Computed values

An O atom (neighbours In at 2.19 Å (which has 5 O), In at 2.25 Å (5 O), In at 2.29 Å (5 O), In at 2.32 Å (6 O); 1.68 Å from the defect) at an O vacancy (charge +2; the missing O was bonded to 4 In; nearest metals In at 2.0 Å, In at 2.3 Å, In at 2.5 Å, In at 2.6 Å and In at 3.1 Å) in non-crystalline In–Ga–Zn oxide with [In]:[Ga]:[Zn] = 4:1:1 was studied in LAK ΔSCF on r2SCAN geometries (remark: not checked against measurements; a learned potential made the glass; includes a lasting rearrangement of the glass; without the cell's charged background, about 0.2 eV higher per unit of positive charge), where its ΔE$_B$(O 1s) with respect to the pristine-film O average equals 0.13 eV.